1. monoclinic-phase HfO₂ (1̄11), bare prior to replacing O with 2 F (1.5 per square nanometre), recoil ejection of HfF from the surface, HfF (bridging ligands included) given a 25.41 eV kick normal to and out of the surface, 6 Hf-O and 1 F-Hf bonds to the surface, Hf lying 1.93 Å below the top atom, 1.31 nm² lateral cell, 0 K, one MD run, desorbing fragment = kicked atoms with retained ligands, minus any fragments that broke loose: r2SCAN molecular dynamics force pulling the departing fragment back (at 90.25 fs) 2.93 eV/Å, force pulling the departing fragment back (at 108.13 fs) 5.88 eV/Å, force pulling the departing fragment back (at 130.89 fs) -0.15 eV/Å, force pulling the departing fragment back (at 155.18 fs) 0.24 eV/Å, force pulling the departing fragment back (at 177.11 fs) 4.13 eV/Å, force pulling the departing fragment back (at 205.31 fs) -0.62 eV/Å